Computed values

We ran r²SCAN on a hydrogen interstitial (H(i)) in AlInP2 [#115] and found that its d_min(H–P), q = +1 is 1.40 Å and its d_min(H–Al), q = -1 is 1.83 Å.